crystal, space group, theory, remark, result
Zn₂PN₃, Cmce, PET-OMAD-S (machine-learned potential), -, lowest optical-branch frequency at the BZ center (negative for an imaginary mode) -211.2 cm⁻¹
ordered TaW₀.₅Mo₂.₅, I4/mmm, optB88-vdW, -, E_form -0.13 eV per atom
Y₃Cu₂In₃, P6̄2m, optPBE-vdW, doubtful: it includes the strain energy of another functional's geometry, E_form -0.41 eV per atom
Bi₄As₃Se, Pm, OFR2, -, atomic volume 27.3 Å³ per atom